DFT results

hybrid DFT (HSE06) run on V_Ge near the fully strained Si₀.₇₅Ge₀.₂₅/Si(001) heterointerface, 7.6 Å deep in Si₀.₇₅Ge₀.₂₅ from interface 1, site coordinated by 2 Ge and 2 Si (remark: one site in one model; shallow levels aren't counted; a nearby site is lower; a lower state of another sort isn't counted) finished: stable charge state at the VBM of Si₀.₇₅Ge₀.₂₅ = 0.00 e, stable charge state for the Fermi level at the Si₀.₇₅Ge₀.₂₅ conduction band minimum = -2 e
TASK run on interstitial H near the interface of HfO2/SiO2 on Si0.75Ge0.25(001) strained to Si, 1.6 Å into the amorphous SiO2 from interface 4, the lower (001) face of Si0.75Ge0.25 against SiO2, bonded to 1 O at charge +1, bonded to 1 Si at charge -1 (remark: one site in one model; shallow levels aren't counted; probably a metastable form) finished: stable charge state at the VBM of Si₀.₇₅Ge₀.₂₅ = 1 e, stable charge state for the Fermi level at the Si₀.₇₅Ge₀.₂₅ conduction band minimum = -1 e